DFT results

[r²SCAN] NbTa₄ (#87): electron-phonon interaction constant λ_el-ph = 1.10, percentage of the electron-phonon coupling constant λ from the three lowest branches = 31 %, critical temperature for superconductivity = 10 K, T_c^aniso = 10 K, T_c^McMillan = 10 K, superconducting transition temperature from the Allen–Dynes formula = 11 K; vs observed: Nb0.2Ta0.8 (alloy, Im-3m): superconducting temperature = 4.65 K
[r²SCAN] Sn₂BeMgP₄ (#82): root-mean-square displacement of Mg along one axis at 0 K = 0.058 angstrom, root-mean-square displacement of Be along one axis at 0 K = 0.071 angstrom, root-mean-square displacement of Sn along one axis at 0 K = 0.038 angstrom, root-mean-square displacement of P along one axis at 0 K = 0.050 angstrom
[r²SCAN] SrSc4Si5O17 (P21/m) (remark: without LO-TO splitting): highest-frequency Γ mode without LO–TO splitting = 1205 cm^-1
[PBEsol + SOC] Cu₂GeTe₃ (#44): bulk resistivity at room temperature = 74.0 uOhm cm; vs observed: Cu2GeTe3 (phase not stated): resistivity = 714.3 μΩ cm (298 K, conductivity, metallic compound)
[r²SCAN] half-Heusler SnNiHf: highest linear electro-optical (Pockels) coefficient = 1.22 pm/V, maximum n³r = 96.9 pm/V, maximum n³r/ε with ε along the applied field = 4.12 pm/V, refractive index (RI) = 4.294
[r²SCAN] Zn₂Ba₂SbAsF₂ (#99), at 300 kelvin (remark: These force constants put the top of the spectrum at 286 cm⁻¹, where frozen waves give 309, so the fit is doubtful): 100 × F_cubic/F_harmonic at classical thermal displacements = 24, % of heat-carrying phonon scattering from 4ph processes = 10, percentage of κ_lat carried by phonon coherences = 5
[HSE06 + SOC] Bi₃O₄Cl (#15), electron transport: max. power factor/τ (T = 300 K) = 4.2 ×10¹⁰ W/(m K² s), max. power factor/τ (T = 600 K) = 9.3 ×10¹⁰ W/(m K² s), max. power factor/τ (T = 900 K) = 13 ×10¹⁰ W/(m K² s)
[r²SCAN] Rh₂Ca₃Ge₃O₁₂ (#230): E above hull = 0.0 meV per atom, cohesive energy = 5.29 eV per atom, crystallographic density D_x = 5.18 g/cm³